Computed values

rhombohedral Ba2CaB6O12 (R-3), n-type conduction | HSE06+SOC | Seebeck coefficient at 600 K and a carrier concentration of 1e+18 cm⁻³ -511 μV K⁻¹ | Seebeck coefficient at 600 K and a carrier concentration of 1e+19 cm⁻³ -315 μV K⁻¹ | Seebeck coefficient at 600 K and a carrier concentration of 1e+20 cm⁻³ -137 μV K⁻¹
dolomite (CaMg(CO3)2), 600 K | DFT (r2SCAN) | ω at 50% κph accumulation 97 1/cm | ω at 90% κph accumulation 238 1/cm